Simulation summary

Crystal & Symmetry & Case & Functional & Remark & Result \\
\hline
hafnon (hafnium silicate) & - & oxygen divacancy (V$_\text{O}$–V$_\text{O}$), most stable geometry for each charge state & r²SCAN & not checked against measurements & relaxation volume (charge +4, Fermi level at the valence band top) 5.1 Å³; relaxation volume (charge +4, Fermi level at the conduction band bottom) 21.0 Å³; slope of the formation energy with tensile biaxial strain in the (001) plane (charge +4, Fermi level at the valence band top) -111 meV/%; slope of the formation energy with tensile strain under uniaxial stress along [100] (charge +4, Fermi level at the valence band top) -53 meV/% \\
4H-silicon carbide & - & complex of a carbon vacancy and a phosphorus-for-silicon substitution (V$_\text{C}$–P$_\text{Si}$), most stable geometry for each charge state & DD-r2SCAN & not checked against measurements & relaxation volume (charge +1, Fermi level at the valence band top) -1.9 Å³; relaxation volume (charge +1, Fermi level at the conduction band bottom) -1.5 Å³; slope of the formation energy with tensile biaxial strain in the (001) plane (charge +1, Fermi level at the valence band top) 238 meV/%; slope of the formation energy with tensile strain under uniaxial stress along [100] (charge +1, Fermi level at the valence band top) 95 meV/% \\
alpha-quartz silica & P3$_{2}$21, trigonal & iron-for-silicon substitution (Fe$_\text{Si}$), most stable geometry for each charge state & HSE06 & not checked against measurements & relaxation volume (charge -1, Fermi level at the valence band top) 14.3 Å³; relaxation volume (charge -1, Fermi level at the conduction band bottom) -2.5 Å³ \\
diamond cubic silicon & Fd$\bar{3}$m, cubic & complex of an interstitial manganese atom and boron at a substitutional site (Mn$_\text{i}$–B$_\text{Si}$), most stable geometry for each charge state & HSE06 & - & relaxation volume (charge 0) -10.2 Å³; slope of the formation energy with tensile biaxial strain in the (001) plane (charge 0, minimum over orientations) 66 meV/%; slope of the formation energy with tensile biaxial strain in the (001) plane (charge 0, maximum over orientations) 85 meV/%; slope of the formation energy with tensile strain under uniaxial stress along [110] (charge 0, minimum over orientations) 20 meV/%; slope of the formation energy with tensile strain under uniaxial stress along [110] (charge 0, maximum over orientations) 47 meV/% \\